CuAg₂Mg in I4/mmm, under biaxial strain of -2.4% in the (110) plane; DFT-HSE06; lowest optical phonon at the zone centre (negative if imaginary): 91.18 cm⁻¹
SnGeSe₄ in C2, [100] axis strained uniaxially by -3%; DFT-PBEsol; lowest optical phonon at the zone centre (negative if imaginary): 38.18 cm⁻¹
AuNb₂C in R3̄m, (101̄0) plane strained biaxially by +1.5%, remaining dimensions unchanged; DFT-PBEsol; lowest optical phonon at the zone centre (negative if imaginary): 70.51 cm⁻¹
Al₂GaInP₄ in P4̄2m; PET-OMAD-S (machine-learned potential); lowest optical phonon at the zone centre (negative if imaginary): 67.85 cm⁻¹